First-principles data

A (001)-oriented surface of Os2Ir (Cmcm, No. 63) was studied in DFT (r2SCAN), where its surface energy equals 3.0 J/m2. Within DFT (r2SCAN), a (33-1)-oriented surface of Mg2HgSe3 (Cc, No. 9) is found to have a surface energy of 0.4 J/m2. Within DFT (r2SCAN), a (110)-oriented surface of Ga4SnSb2Se (I-42m, No. 121) is found to have a surface energy of 0.5 J/m2. A (12-32)-oriented surface of Y2Rh3Al (R-3m, No. 166) was studied in r2SCAN+rVV10, where its surface energy equals 2.0 J/m2.